DFT results

Within B3LYP-D4/C-PCM, the cleavage of the Si–N bond of the silicon nitride cluster model SiF3-NHSi(OH)3 by HF in aqueous solution (plus 3 explicit H2O, etchant conc. 1 M, proceeding associatively) (remark: this method missed its lab check; ωB97M-V's Si-N barriers are far below those from measured etch rates) is found to have a Gibbs free energy rise ΔG (25 °C, between the two barrier-defining points of ωB97M-V) of 29.2 kJ mol⁻¹.
Within r2SCAN+rVV10, isolated Cu atom on a suspended pristine 1T-ZrS2 monolayer (at the saddle point for penetration through the sheet) (remark: the spin state depends on the k-mesh) is found to have a μ_Cu (Hirshfeld) of 0.01 μ_B and a spin moment of the whole cell (N↑ − N↓) of 1 μ_B.
Within r2SCAN+rVV10//rev-vdW-DF2, the reaction Ti(N(CH3)2)3* → Ti(N(CH3)2)2* + N(CH3)2* on Si-terminated C49-TiSi2(021) (axes a < c < b) (remark: the same calculation in rev-vdW-DF2 missed its lab check) is found to have an intrinsic activation energy of the surface step, from the adsorbed reactant of 0.20 eV.
Within harmonic transition-state theory on RPBE//rev-vdW-DF2, *CH2NH2 → *CH2NH + *H on the Al/Ni-terminated NiAl(110) facet is found to have a log10 of the forward rate coefficient in s⁻¹ at 200 °C of 3.0, a log10 of the forward rate coefficient in s⁻¹ at 300 °C of 4.8, a log10 of the forward rate coefficient in s⁻¹ at 400 °C of 6.0 and a log10 of the reverse rate coefficient in s⁻¹ per surface site at 300 °C, for unit coverages of the reacting species of 5.9.
Within CCSD(T)//ωB97X-D3(BJ), ion-pair dissociation of gaseous B(AsH3) into B⁻ and AsH3⁺ by electron impact (remark: not checked against measurements) is found to have a thermochemical reaction threshold ΔE(0 K) of 9.62 eV.
A Ga atom (bonded to 4 O at 1.77 to 1.90 Å) in amorphous In-Ga-Zn oxide (In:Ga:Zn = 2:1:3) (defect-free, quenched sample 2) was studied in HSE06 on r2SCAN geometries (remark: such values missed their lab check; a learned potential made the glass), where its ⁷¹Ga C_Q equals -15.8 MHz.
the aqueous conversion of [CrO(O2)2(OH)]⁻ (pentagonal pyramidal, singlet, ligand bound by 4 O) to [CrO2(HO2)(O2)]⁻ (trigonal bipyramidal, singlet, ligand bound by 3 O, protonated at O) (balanced by liquid water; ligand, in any protonation state: peroxide) was studied in ωB97M-V/SMD//B3LYP-D4 with 12 explicit outer waters and a learned potential's vibrations (remark: not checked against measurements; unsure by about 10 kJ/mol), where its ΔG⦵ at 25 °C equals 28.0 kJ mol⁻¹.
Ru migration by the vacancy mechanism in Ti2AlC (P63/mmc) (on Al's site, paired with a vacancy of Al) was studied in optB86b-vdW on r2SCAN geometries (remark: the same calculation in r2SCAN missed its lab check; a lower path may be missing), where its activation energy of diffusion at a fixed vacancy concentration equals 0.56 eV.
NaCl-type MgO with 1 Be substituted for Mg per 16 formula units ((001) film clamped to the lattice of TiN, space group Cm, pseudocubic axes a ≤ b, single domain at 0 K and fixed strain) was studied in r2SCAN+rVV10 with PBEsol's Born charges and ε∞ (remark: this method missed its lab check; r2SCAN+rVV10 misses the rise in permittivity seen in real (Be,Mg)O films), where its lowest principal static dielectric constant equals 8.97, its intermediate principal static relative permittivity equals 10.7 and its static dielectric constant εs (largest principal component) equals 11.0.
Within r2SCAN+rVV10, an F atom (bonded to Si of the surface) of reacted BF3 (split into BF2 (on Si) and F (on Si)) on bare Si(100), with buckled dimers (p(2×2)) (coverage 0.85 per nm²) (remark: other products may be lower) is found to have a F–Si bond length to the surface of 1.61 angstrom and a height h above the top non-H atom of the adsorbate-free slab of 1.2 angstrom.
the breaking of the Ga-O bond in a cluster model of Ga2O3, Ga(OH)2(H2O)-OGa(OH)2(H2O), on reaction with F⁻ in the aqueous phase (explicit solvation by 3 further H2O, 1 mol dm⁻³ etchant, mechanism in which the metal first coordinates the new ligand) was studied in LC-ωPBE-D3(BJ)/SMD//B3LYP-D4 (remark: this method missed its lab check; the metal has fewer neighbors than in many solids, so may react far more easily than its film; the metal may hold too few waters; ωB97M-V's barriers on metals are below measured ones; forms with a further bridge, which can be much lower, were left out), where its ΔG‡ at 25 °C (maximum rise in G from the reactants or any prior minimum) equals 38.0 kJ mol⁻¹ and its log10 k (Eyring, per bond, k in s⁻¹, 25 °C, 1 M etchant) equals 6.1.
A C atom (bonded to 2 H, C and Al; C-C 1.54 Å, C-Al 1.95 Å) of intact adsorbed AlEt3 on bare, unpassivated amorphous InGaZnO4 (adsorbate coverage of 0.86 per nm²) was studied in HSE06 ΔSCF on r2SCAN+rVV10 geometries (remark: not checked against measurements; one small patch, and a learned potential made the glass; at best metastable, as a reacted form is lower), where its ΔEB(C 1s) with C bonded to 2 H, C and Al in gas-phase AlEt3 as zero equals -0.45 eV.
Within transition-state theory on PBEsol with r2SCAN+rVV10's prefactor, a single Co adatom on bare α-quartz SiO2(0001), closed by siloxane bridges (remark: the same calculation in r2SCAN+rVV10 missed its lab check on barriers; only a scale, as the barrier is under 3 kT) is found to have a Γ_hop per path in the second easiest direction at 250 °C of 3.9e+11 s⁻¹ and a Γ_hop per path in the second easiest direction at 400 °C of 6.5e+11 s⁻¹.
Within PBE0-D3(BJ)//ωB97X-D3(BJ), the ionizing electron collision that splits a free VI molecule to give I + V⁺ + 2e (remark: not checked against measurements; includes a large, rough spin-orbit shift) is found to have a thermochemical reaction threshold ΔE(0 K) of 9.79 eV.
BHF2(ads) on W(110) was studied in optB88-vdW//rev-vdW-DF2 (remark: the same calculation in rev-vdW-DF2 missed its lab check), where its adsorption energy E_ads (negative = bound) equals -1.15 eV and its formation energy w.r.t. HF(g) + BH3(g) + H2(g) equals -4.15 eV.
the gas-phase dissociation SeHMe⁻ (in loosely held pieces) → SeH⁻ + CH3 was studied in ωB97M-V//ωB97X-D3(BJ) (remark: not checked against measurements; the ion is at best metastable), where its dissociation energy at 0 K equals 0.06 eV.
Within PBEsol ΔSCF on HSE06 geometries, a Si atom (bonded to 3 O at 1.62 to 1.67 Å and 1 Si at 2.51 Å; 1.4 Å from the defect's centre; 2.4 Å into the amorphous SiO2 from the Si/SiO2 interface at the channel's upper face) at an O vacancy (charge 0; 2.2 Å into the amorphous SiO2 from the Si/SiO2 interface at the channel's upper face) in a stack of Si(001)/SiO2/Hf0.5Zr0.5O2 stack (remark: atoms' shifts narrowly missed their lab check; one small model of the interface; the frozen core made Si's shifts 12% too large in test molecules; includes this model's interface dipole) is found to have a Si 2p binding energy shift with respect to the average in the interior of defect-free silicon of 2.89 eV, a Si 2p initial-state shift with respect to the average binding energy in the interior of the silicon without the defect of 1.45 eV and a Si 2p XPS shift, screening part (ref. average peak position inside defect-free silicon) of 1.44 eV.
wurtzite AlN co-doped with Zn (25% of cation sites) and Ta (12.5% of cation sites) (unstressed, disorder represented by a single Al30Zn12Ta6N48 quasirandom cell) was studied in HSE06, where its c-axis longitudinal acoustic velocity with piezoelectric stiffening equals 7.65 km s⁻¹.
cyclo[CH2CH2CH2CHCH] adsorbed on Al-terminated Al3Ta(110) was studied in rev-vdW-DF2 (remark: this method missed its lab check), where its adsorption energy E_ads (negative = bound) equals -0.61 eV and its formation energy referenced to gas-phase CH4 and H2 equals 4.20 eV.
Within r2SCAN with HSE06 band edges, Pb replacing Zr (Pb(Zr)) in polar orthorhombic zirconium(IV) oxide (remark: such peaks were too low in GaN) is found to have a luminescence band maximum for radiative capture of a hole by the defect with charge -2 of 2.00 eV.
Within PBE0-D3(BJ)//ωB97X-D3(BJ), the gas-phase dissociative ionization e⁻ + TiCl4(SMe2) → TiCl4 + Me2S⁺ + 2 e⁻ (remark: not checked against measurements) is found to have a thermochemical reaction threshold ΔE(0 K) of 9.01 eV.
Within PBEsol on r2SCAN geometries, Sb on W's site in amorphous WN (mean over sites) (remark: not checked against measurements; a learned potential made the glass; only 2 sites gave a value; sites were chosen for an easy hop of the host's atom) is found to have a vacancy exchange barrier with a neighboring W vacancy of 0.38 eV.
The reaction EtOH → C2H5O* + H* (by C-H scission; EtOH = ethanol) on Co (0001), bare (surface cell area 0.84 nm², p = 10 Pa) was studied in transition-state theory on r2SCAN+rVV10 (remark: this method missed its lab check on sticking probabilities), where its log10 A (s⁻¹), reaction from the adsorbed state, 250 °C equals 11.8 and its log10 of the rate constant from the adsorbed state in s⁻¹ at 250 °C equals 4.4.
Within rev-vdW-DF2, adsorbed Si2Cl6 on the distorted bare c-TaN(100) surface (adsorbed as the whole molecule, 0.65 per square nanometre) (remark: the same calculation in r2SCAN+rVV10 missed its lab check; partly dissociated, with a bond stretched by over 18%; the thin slab distorts; the surface is metastable, as it has a lower form) is found to have an adsorption energy (negative if bound) of -4.73 eV.